Simulation summary

We ran DFT-HSE06 on a zinc–oxygen divacancy (VZn–VO) in monoclinic InGaZnO4 (P2/m) (Ga and Zn ordered in rows, charge +1, spin 1/2, on the O site with 2 Ga and 2 Zn at a mean 1.99 Å, about C1 symmetry, nucleus: Ga with 4 O at 1.84 to 1.96 Å, 3.84 Å from the atom with the most spin) and found that its net unpaired spin inside the atomic Voronoi polyhedron is -0.001 electrons. When trichloro(cyclopentadienyl)hafnium adsorbed on a full inhibitor layer of (dimethylamino)trimethylsilane (bound by SiMe3(NMe2) → SiC5H14N* + ½ H2; 2.0 per nm²), less one molecule per cell, on bare W(110) (1.48 nm² cell) is calculated with transition-state theory on r²SCAN+rVV10 (remark: not checked against measurements; with estimated vibrations), the Arrhenius Ea for molecular desorption at 250 °C is 3.07 eV, the lg(A/s⁻¹) for desorption of the undissociated molecule, T = 250 °C is 18.7, the base-10 logarithm of the rate constant for desorption of the intact molecule in s⁻¹ at 150 °C is -18.0, the base-10 logarithm of the rate constant for desorption of the intact molecule in s⁻¹ at 250 °C is -11.0 and the base-10 logarithm of the rate constant for desorption of the intact molecule in s⁻¹ at 350 °C is -6.2. When the reaction FeH(CO)2(g) + e⁻ → FeH(CO)⁺(g) + CO(g) + 2e⁻ is calculated with CCSD(T)//ωB97X-D3(BJ) (remark: not checked against measurements; a large triples correction; a ground state's spin is unsure), the thermochemical threshold Eth(0 K) is 8.42 eV. When the aqueous cleavage of the Sn-O bond of Sn(OH)3-OSi(OH)3 (a cluster model of a silicate of Sn) by F⁻ (3 further explicit waters, etchant at 1 mol/L, a path on which the metal first binds the new group) is calculated with ωB97M-V/SMD//B3LYP-D4 (remark: this method missed its lab check; the change with temperature is unreliable; the metal has fewer neighbors than in many solids, so may react far more easily than its film; the metal may hold too few waters; ωB97M-V's barriers on metals are below measured ones; forms with a further bridge, which can be much lower, were left out), the effective activation Gibbs energy at 80 °C (maximum rise above the lowest preceding minimum, reactants included) is 36.5 kJ/mol and the log10(k_Eyring/s⁻¹) per bond at 80 °C with 1 mol/L etchant is 7.5.